DFT results

formula; space group; method; computed least direct gap [eV]
CsSnBr3; R-3c; HSE; 0.96